Within r2SCAN-D4//PBE0-D3(BJ), the gas-phase reaction GaCl2(OMe) → GaHCl2 + HCHO (remark: not checked against measurements) is found to have a ΔH^‡(298 K), single step of 149.2 kJ/mol.
Within PW6B95-D3(BJ)//ωB97X-D3(BJ), the abstraction Zn(CH3)2(g) + CH3(g) → Zn(CH2)(CH3)(g) + CH4(g) (remark: the same calculation in ωB97M-V missed its lab check on activation energies) is found to have an activation enthalpy ΔH‡ at 298 K for the doublet pathway from isolated reactants of 41.5 kJ/mol.
the gas-phase reaction Hf(CH3O)(MeCp)2(CH3) + cyclo[NHSiH2NHSiH2] → Hf(cyclo[NSiH2NHSiH2])(MeCp)2(CH3) + CH3OH (second reactant: a molecular model of a silazane ring of two Si; surface modeled: silicon nitride) was studied in PW6B95-D3(BJ)//ωB97X-D3(BJ) (remark: not checked against measurements; a structure keeps a stray imaginary mode; part of the path wasn't followed, so the barrier may be higher), where its singlet TS enthalpy relative to isolated reactants (T = 298 K) equals 40.0 kJ/mol.
the gas-phase reaction Rh(EtCp)(chd) → Rh(cyclo[CH2CHCHCHCHCH]) + EtCpH (EtCpH: 1-ethylcyclopentadiene, chd: 1,3-cyclohexadiene) was studied in ωB97M-V//PBE0-D3(BJ) (remark: this method missed its lab check on main-group barriers; the saddle lies below the separated products), where its ΔH‡_298 (single step) equals 310.5 kJ/mol.
Within PBE0-D3(BJ), the gas-phase reaction InH2(iBu) → InH3 + Me2C=CH2 (remark: not checked against measurements) is found to have a ΔH^‡(298 K), single step of 121.8 kJ/mol and a one-step entropy change on activation at 298 K and 1 bar of -14 J/(mol K).
Within ωB97M(2)//PBE0-D3(BJ), the gas-phase reaction Hf(NEtMe)4 → Hf(NHMe)(NEtMe)3 + C2H4 (remark: not checked against measurements) is found to have a ΔH^‡(298 K), single step of 273.9 kJ/mol.
Within ωB97M(2)//PBE0-D3(BJ), the gas-phase reaction Hf(NHiPr)(NMe2)3 → Hf(NH2)(NMe2)3 + propene (remark: not checked against measurements) is found to have a ΔH^‡(298 K), single step of 289.3 kJ/mol.
Within PBE0-D3(BJ)//ωB97X-D3(BJ), the gas-phase ligand exchange TiF4 + SiH3N(CH3)2 → Ti(N(CH3)2)F3 + SiH3F (remark: not checked against measurements) is found to have a singlet TS enthalpy relative to isolated reactants (T = 298 K) of 3.1 kJ/mol.